TiMoSe$_{3}$Te (P3m1), point defect P$_{\mathrm{Se}}$ (site 2 of 3), on 1 of 12 sublattice sites
functional: r2SCAN+rVV10
DOS within ~0.4 eV of E$_{F}$: 0.402 states/eV per atom

HfMoN (P3m1), neutral point defect V$_{\mathrm{N}}$, supercell size: 27 atoms
functional: DFT-HSE06
DOS within ~0.4 eV of E$_{F}$: 0.270 states/eV per atom

Zr3Au (P4/mmm), Ni substituting for Au, 1 in 8
functional: DFT-PBEsol
DOS within ~0.4 eV of E$_{F}$: 0.830 states/eV per atom

PdNiIn$_{2}$Bi (P3m1), neutral point defect Ni$_{\mathrm{i}}$, supercell size: 30 atoms
functional: DFT-PBEsol
DOS within ~0.4 eV of E$_{F}$: 0.494 states/eV per atom

In5Sn2Bi4 (P2/m), neutral Bi-on-Sn antisite, 33-atom cell
functional: AM05
DOS within ~0.4 eV of E$_{F}$: 0.489 states/eV per atom

ordered Mg$_{0.25}$Zn$_{0.75}$Cu (P4/mmm)
functional: vdW-DF-cx
DOS within ~0.4 eV of E$_{F}$: 0.252 states/eV per atom

BaLiCdGa2 (C2)
functional: DFT-PBEsol
DOS within ~0.4 eV of E$_{F}$: 0.595 states/eV per atom

AgCuZnGeTe4 (I-4)
functional: AM05
DOS within ~0.4 eV of E$_{F}$: 0.191 states/eV per atom

Sr$_{2}$MnNi$_{3}$Ge$_{4}$ (C222)
functional: DFT-PBEsol
remark: doubtful: it relaxed to a cell whose proportions differ from the given one's by over 8%
DOS within ~0.4 eV of E$_{F}$: 0.621 states/eV per atom
near-E$_{F}$ spin polarization: -0.13 %
maximum site-projected spin moment: 2.775 Bohr magnetons

Zr$_{2}$PtPdCu$_{2}$In$_{2}$ (P$\bar{4}$m2)
functional: DFT (LDA)
DOS within ~0.4 eV of E$_{F}$: 0.421 states/eV per atom

ordered Pt$_{5}$In$_{0.5}$Ga$_{2.5}$ (P2/m)
functional: DFT-HSE06
DOS within ~0.4 eV of E$_{F}$: 0.224 states/eV per atom
excess enthalpy over a mechanical mixture of Pbam Pt$_{5}$Ga$_{3}$ and Pbam Pt$_{5}$In$_{3}$: 18.72 meV/atom

Ba2IrO4 (I4/mmm), Sn substituting for Ir, 1 in 5
functional: DFT-PBEsol
DOS within ~0.4 eV of E$_{F}$: 0.373 states/eV per atom

Ti$_{8}$Al$_{3}$ (C2/m), point defect Ga$_{\mathrm{Al}}$ (next to 12 Ti), on 1 of 9 sublattice sites
functional: r2SCAN+D3(BJ)-ATM
DOS within ~0.4 eV of E$_{F}$: 0.966 states/eV per atom

Ag$_{4}$GaSn (C2/m)
functional: r2SCAN+SOC
DOS within ~0.4 eV of E$_{F}$: 0.286 states/eV per atom

Sc$_{4}$CS$_{3}$ (Cmmm)
functional: TM
DOS within ~0.4 eV of E$_{F}$: 0.324 states/eV per atom

Y$_{3}$PdAg$_{2}$ (P4/mmm), point defect Pt$_{\mathrm{Pd}}$, on 1 of 4 sublattice sites
functional: DFT-PBEsol
DOS within ~0.4 eV of E$_{F}$: 0.765 states/eV per atom